First-principles data

RbAlBrCl$_{5}$ [P1]
functional: r2SCAN+D3(BJ)-ATM
mean electronic relative permittivity: 2.426
long-wavelength refractive index (mean over directions): 1.558

KLaSTe [R3m]
functional: PBEsol
mean electronic relative permittivity: 5.894
long-wavelength refractive index (mean over directions): 2.428
birefringence (extraordinary less ordinary index): -0.421

BeCd$_{3}$Se$_{2}$Te$_{2}$ [Cmm2]
functional: PBEsol
remark: doubtful
mean electronic relative permittivity: 8.177
mean lattice thermal conductivity at 300 K: 4.107 W/(m K)
mean lattice thermal conductivity at 300 K with a single isotope of each element: 4.181 W/(m K)
long-wavelength refractive index (mean over directions): 2.860

In$_{2}$SnTe$_{5}$ [P1]
functional: r2SCAN
remark: doubtful
mean electronic relative permittivity: 10.92
long-wavelength refractive index (mean over directions): 3.305

bronze-phase TiO$_{2}$, [001] axis strained uniaxially by +1.5%
functional: r2SCAN+D3(BJ)-ATM
mean electronic relative permittivity: 5.514
long-wavelength refractive index (mean over directions): 2.348
experimental value: unstrained TiO2 (anatase, I41/amd): refractive index = 2.55 (visible); unstrained TiO2 (rutile, P42/mnm): electronic permittivity = 7.37 (weighted mean over directions)

CsAlF4 [P4/mmm]
functional: r2SCAN+D4
mean electronic relative permittivity: 2.187
long-wavelength refractive index (mean over directions): 1.479
birefringence (extraordinary less ordinary index): -0.025

orthorhombic MgSnN$_{2}$
functional: r2SCAN
mean electronic relative permittivity: 5.505
long-wavelength refractive index (mean over directions): 2.346

ordered K$_{1.5}$Rb$_{0.5}$AuP [Pm]
functional: r2SCAN
remark: doubtful
mean electronic relative permittivity: 6.034
long-wavelength refractive index (mean over directions): 2.456

Ag$_{2}$CdGeSe$_{4}$ [I-4]
functional: r2SCAN
remark: doubtful
mean electronic relative permittivity: 8.464
long-wavelength refractive index (mean over directions): 2.909

Sr$_{3}$Ca$_{3}$SiS$_{8}$ [R-3m]
functional: PBEsol
remark: doubtful
mean electronic relative permittivity: 5.007
long-wavelength refractive index (mean over directions): 2.238

K4InBr5 [I4/m]
functional: r2SCAN
mean electronic relative permittivity: 2.967
long-wavelength refractive index (mean over directions): 1.722
birefringence (extraordinary less ordinary index): 0.073

CSi$_{9}$ [I-4]
functional: PBEsol
remark: doubtful
mean electronic relative permittivity: 14.11
long-wavelength refractive index (mean over directions): 3.757

KRhS2 [P-3m1]
functional: PBEsol
remark: doubtful
mean electronic relative permittivity: 9.891
lattice thermal conductivity across the c axis at 300 K: 19.09 W/(m K)
lattice thermal conductivity along the c axis at 300 K: 4.266 W/(m K)
long-wavelength refractive index (mean over directions): 3.145

PbCO2Cl [C2/m]
functional: SOGGA
mean electronic relative permittivity: 4.665
long-wavelength refractive index (mean over directions): 2.160

In2AlGaSe6 [P1]
functional: PBEsol
remark: doubtful
mean electronic relative permittivity: 7.927
long-wavelength refractive index (mean over directions): 2.816

Cs2KRbTe2 [P-4m2]
functional: PBEsol
mean electronic relative permittivity: 3.602
long-wavelength refractive index (mean over directions): 1.898
birefringence (extraordinary less ordinary index): 0.000

Hf$_{3}$Ge$_{3}$N$_{8}$ [R-3m], biaxially strained by +3% in the (11-20) plane
functional: r2SCAN+D3(BJ)-ATM
mean electronic relative permittivity: 7.913
long-wavelength refractive index (mean over directions): 2.813

Rb$_{6}$OTe$_{2}$ [P-3m1], constrained to the Cs$_{6}$OTe$_{2}$ lattice
functional: r2SCAN+D3(BJ)-ATM
mean electronic relative permittivity: 3.638
long-wavelength refractive index (mean over directions): 1.907

SiS$_{2}$ [Pna2$_{1}$]
functional: r2SCAN+D3(BJ)
mean electronic relative permittivity: 4.959
long-wavelength refractive index (mean over directions): 2.227

YScIn$_{2}$N$_{4}$ [Cm]
functional: PBEsol
remark: doubtful
mean electronic relative permittivity: 9.688
long-wavelength refractive index (mean over directions): 3.113

InAl3P2As2 [R3m], at 4 GPa
functional: SOGGA
mean electronic relative permittivity: 9.488
long-wavelength refractive index (mean over directions): 3.080
birefringence (extraordinary less ordinary index): 0.025

tetragonal SrTiO$_{3}$
functional: PBEsol+U+D3(BJ)-ATM
mean electronic relative permittivity: 5.696
long-wavelength refractive index (mean over directions): 2.387
birefringence (extraordinary less ordinary index): 0.006
experimental value: SrTiO3 (Pm-3m): refractive index = 2.41 (visible light); SrTiO3 (perovskite, Pm-3m): electronic permittivity = 5.2; SrTiO3 (phase not stated): size of the birefringence = 0.0024 (single crystal, fully 18O-substituted, approximate low-temperature maximum, under 1.40 kV/cm along [110], rotating analyzer)

Mg3Zn3S2Se4 [Cm]
functional: r2SCAN
mean electronic relative permittivity: 4.988
long-wavelength refractive index (mean over directions): 2.233

La$_{2}$SeSCl$_{2}$ [Pmn2$_{1}$]
functional: EV93
mean electronic relative permittivity: 6.228
long-wavelength refractive index (mean over directions): 2.496

Cs2NaInBr2Cl4 [I4/mmm]
functional: PBEsol
mean electronic relative permittivity: 3.114
long-wavelength refractive index (mean over directions): 1.765
birefringence (extraordinary less ordinary index): 0.031

CdZn7S5Se3 [P3m1]
functional: PBEsol
remark: doubtful
mean electronic relative permittivity: 6.704
mean lattice thermal conductivity at 300 K: 6.703 W/(m K)
lattice thermal conductivity across the c axis at 300 K: 7.627 W/(m K)
lattice thermal conductivity along the c axis at 300 K: 4.854 W/(m K)
mean lattice thermal conductivity at 300 K with a single isotope of each element: 6.957 W/(m K)
long-wavelength refractive index (mean over directions): 2.589

Rb$_{2}$P$_{3}$N$_{3}$ [Fmmm]
functional: r2SCAN
remark: doubtful
mean electronic relative permittivity: 5.168
long-wavelength refractive index (mean over directions): 2.273

SnSi$_{2}$O$_{6}$ [Ima2]
functional: PBEsol
mean electronic relative permittivity: 2.719
long-wavelength refractive index (mean over directions): 1.649

Sr$_{2}$AsCl [R-3m], +3% (0001) biaxial strain, out-of-plane dimension fixed
functional: LDA
remark: doubtful
mean electronic relative permittivity: 6.186
long-wavelength refractive index (mean over directions): 2.487

InAl$_{2}$N$_{3}$ [P3m1], +2.25% (10-10) biaxial strain, out-of-plane dimension fixed
functional: r2SCAN
remark: doubtful
mean electronic relative permittivity: 5.310
long-wavelength refractive index (mean over directions): 2.304

LaAgF4 [P4/mmm]
functional: r2SCAN+D3(BJ)-ATM
mean electronic relative permittivity: 2.622
long-wavelength refractive index (mean over directions): 1.619
birefringence (extraordinary less ordinary index): -0.019

FrAu3S2 [C2/m]
functional: r2SCAN
mean electronic relative permittivity: 4.942
long-wavelength refractive index (mean over directions): 2.223